Calculated properties

DFT-r2SCAN gives Sr$_{2}$P$_{4}$O$_{12}$·6H$_{2}$O (P$\bar{1}$) an effective mass of holes in a direction inclined at 14° to [1$\bar{1}$0] of 6.5 m_e, a hole effective mass at 5 degrees from the crystallographic c direction of 9.8 m_e and an effective mass of holes in a direction inclined at 22° to [110] of 29 m_e.

DFT-r2SCAN gives TlFe2Se2 (Cmcm) an effective mass of holes in the c direction of 0.67 m_e and a m$_{h}$* along a of 11 m_e.

DFT-r2SCAN predicts that NaHS3 (P21) has a m$_{h}$* (7° from a) of 1.4 m_e, a hole eff. mass (b direction) of 2.8 m_e and a hole eff. mass (7° from ab-plane normal) of 14 m_e.

DFT-r2SCAN gives trigonal V2TbK2RbO8 (P-3m1, No. 164) a m$_{h}$* (ab plane) of 3.6 m_e and an effective mass of holes in the c direction of 3.7 m_e.

r²SCAN+U predicts that Mn$_{6}$O$_{7}$F$_{5}$ (Amm2) has an effective mass of holes in the c direction of 1.3 m_e, a hole eff. mass (b direction) of 8.7 m_e and a m$_{h}$* along a of 44 m_e.

DFT-r2SCAN predicts that Sn2Si2O7 (P-1) has an effective hole mass at 12 degrees from the direction perpendicular to the a–c plane of 4.0 m_e and a m$_{h}$* (6° from a) of 21 m_e.

r²SCAN+rVV10 predicts that LiAsF$_{6}$·3H$_{2}$O (P6$_{3}$mc) has an effective mass of holes in the c direction of 1.2 m_e.

r²SCAN+rVV10 predicts that potassium dichloroargentate (P2$_{1}$/c) has an effective mass of holes in a direction inclined at 3° to [10$\bar{1}$] of 2.6 m_e, a hole eff. mass (b direction) of 2.7 m_e and an effective mass of holes in a direction inclined at 3° to [101] of 6.3 m_e.

r²SCAN+rVV10 gives Fr$_{5}$CuO$_{2}$Te (P4/mmm) a m$_{h}$* (ab plane) of 1.7 m_e.

DFT-r2SCAN gives Pb3MgNb2O9 (Cm) a m$_{h}$* along a of 0.57 m_e, a hole eff. mass (b direction) of 0.62 m_e and an effective mass of holes in the c direction of 1.6 m_e.

r²SCAN+U gives MnCr$_{3}$(PO$_{4}$)$_{6}$ (P1) an effective mass of holes in a direction inclined at 23° to [01$\bar{1}$] of 4.9 m_e, a hole eff. mass (12° from ab-plane normal) of 10 m_e and a m$_{h}$* (4° from a) of 19 m_e.

r²SCAN+rVV10 gives NaSr$_{2}$PuTe$_{4}$ (P2/m) a hole eff. mass (b direction) of 0.32 m_e, a m$_{h}$* (10° from a) of 0.95 m_e and a hole eff. mass (10° from ab-plane normal) of 1.5 m_e.